First-principles data

formula; symmetry; method; magnetic moment [Bohr magnetons per atom]
Cu2GaS2Br; I-4m2; r2SCAN+rVV10; 0.00
NaCdBi; P-62m; DFT (r2SCAN); 0.00